First-principles data

According to ωB97M-V//r2SCAN+rVV10 with a CCSD(T) cluster correction, the reaction PH3(g) + Cl* → PH2* + HCl(g) (exchange with a surface group; the two bonds swap partners) at a surface Si atom that is rebonded to a step on Cl-terminated Si(001)-(2×1) with rebonded SB steps (lateral cell area of 4.73 nm²) (remark: not checked against measurements) has an E_ads of the unreacted molecule (negative = bound) of -0.36 eV, an energy of reaction between isolated reactants and isolated products of 0.42 eV and a pre-desorption reaction energy, from separated reactants to adsorbed products of 0.54 eV. At the ωB97M-V//r2SCAN+rVV10 with a CCSD(T) cluster correction level, the reaction O-SiCl3* + H2O → O-SiCl2(OH)* + HCl (co-reactant's ligand exchange; following O-H* + SiCl4 → O-SiCl3* + HCl; the grafted Si is bonded to one O of the surface) on α-cristobalite SiO2(101) with 4.9 single silanols per nm² (1.63 nm² cell) (remark: not checked against measurements) shows an E_ads of the unreacted molecule (negative = bound) of -0.68 eV, an energy of reaction between isolated reactants and isolated products of -0.34 eV, a pre-desorption reaction energy, from separated reactants to adsorbed products of -0.80 eV and an energy required to desorb the gaseous product of 0.45 eV.